AsBeHSr (#156) (temperature: 600, doping: 20) was studied in a constant relaxation time in r2SCAN with spin-orbit coupling, where its CRTA Seebeck coefficient α at an n-type carrier density of 10²⁰ cm⁻³ and 600 K equals -247 μV K⁻¹ and its S (p-type, 10²⁰ cm⁻³, 600 K, constant τ) equals 175 μV K⁻¹.
Within a constant relaxation time in r2SCAN with spin-orbit coupling, 2H-SnS2 (P-3m1) (temperature: 600, doping: 20) is found to have a CRTA Seebeck coefficient α at an n-type carrier density of 10²⁰ cm⁻³ and 600 K of -265 μV K⁻¹ and a S (p-type, 10²⁰ cm⁻³, 600 K, constant τ) of 379 μV K⁻¹.
Bi₂Cd₂LiRb (#164) (temperature: 600, doping: 20) was studied in a constant relaxation time in r2SCAN with spin-orbit coupling, where its CRTA Seebeck coefficient α at an n-type carrier density of 10²⁰ cm⁻³ and 600 K equals -70 μV K⁻¹ and its S (p-type, 10²⁰ cm⁻³, 600 K, constant τ) equals 98 μV K⁻¹.
Within Boltzmann transport at a constant relaxation time (r2SCAN's bands fitted to HSE06's, with spin-orbit coupling), rock-salt HK (temperature: 600, bands: hse06, doping: 20) is found to have a CRTA Seebeck coefficient α at an n-type carrier density of 10²⁰ cm⁻³ and 600 K of -236 μV K⁻¹, a conductivity effective mass at an electron concentration of 10²⁰ cm⁻³ and 600 K of 0.53 m0, a Fermi surface complexity factor at 600 K for an electron concentration of 10²⁰ cm⁻³ of 4.2, an n-type PF_max (600 K, τ = 10 fs) of 36.9 μW/(cm K²), a doping-optimised n-type power factor along the most favourable axis at 600 K for a 10 fs scattering time of 36.9 μW/(cm K²) and a thermoelectric power factor (PF) anisotropy ratio, best/worst axis, with electron doping optimized for the best axis (T = 600 K) of 1.0.
Bi₂Li₄Sr (#194) (temperature: 600, bands: hse06, doping: 20) was studied in Boltzmann transport at a constant relaxation time (r2SCAN's bands fitted to HSE06's, with spin-orbit coupling), where its CRTA Seebeck coefficient α at an n-type carrier density of 10²⁰ cm⁻³ and 600 K equals -257 μV K⁻¹, its conductivity effective mass at an electron concentration of 10²⁰ cm⁻³ and 600 K equals 0.63 m0, its Fermi surface complexity factor at 600 K for an electron concentration of 10²⁰ cm⁻³ equals 4.4, its n-type PF_max (600 K, τ = 10 fs) equals 36.2 μW/(cm K²), its doping-optimised n-type power factor along the most favourable axis at 600 K for a 10 fs scattering time equals 62.3 μW/(cm K²) and its thermoelectric power factor (PF) anisotropy ratio, best/worst axis, with electron doping optimized for the best axis (T = 600 K) equals 2.7.
Within Boltzmann transport at a constant relaxation time (r2SCAN's bands fitted to HSE06's, with spin-orbit coupling), Cl₄Zr (#65) (temperature: 600, bands: hse06, doping: 20) is found to have a CRTA Seebeck coefficient α at an n-type carrier density of 10²⁰ cm⁻³ and 600 K of -328 μV K⁻¹, a conductivity effective mass at an electron concentration of 10²⁰ cm⁻³ and 600 K of 1.41 m0, a Fermi surface complexity factor at 600 K for an electron concentration of 10²⁰ cm⁻³ of 3.0, an n-type PF_max (600 K, τ = 10 fs) of 35.5 μW/(cm K²), a doping-optimised n-type power factor along the most favourable axis at 600 K for a 10 fs scattering time of 106.8 μW/(cm K²) and a thermoelectric power factor (PF) anisotropy ratio, best/worst axis, with electron doping optimized for the best axis (T = 600 K) of 427.8.
H₂Mg₃Sb₂Sr (#164) (temperature: 600, doping: 20) was studied in a constant relaxation time in r2SCAN with spin-orbit coupling, where its CRTA Seebeck coefficient α at an n-type carrier density of 10²⁰ cm⁻³ and 600 K equals -169 μV K⁻¹ and its S (p-type, 10²⁰ cm⁻³, 600 K, constant τ) equals 217 μV K⁻¹.
As₂CaLi₄ (#194) (temperature: 600, doping: 20) was studied in a constant relaxation time in r2SCAN with spin-orbit coupling, where its CRTA Seebeck coefficient α at an n-type carrier density of 10²⁰ cm⁻³ and 600 K equals -266 μV K⁻¹ and its S (p-type, 10²⁰ cm⁻³, 600 K, constant τ) equals 176 μV K⁻¹.